Simulation summary

With DFT-HSE06, we obtain for Ni_i in wurtzite gallium nitride (P6_3mc) (charge +2, spin 1, about C3v symmetry, nucleus: Ga with 4 N at 1.84 to 2.06 Å and 1 Ni at 2.29 Å, 2.29 Å from the atom with the most spin, mean of 3 alike) (remark: the isotropic part lacks core polarization) a gallium-69 hyperfine parameter along the principal axis of weakest coupling of -17.3 MHz, a ⁶⁹Ga A-tensor eigenvalue of intermediate magnitude of -19.2 MHz and a principal value of A(⁶⁹Ga) with the greatest magnitude of -19.5 MHz.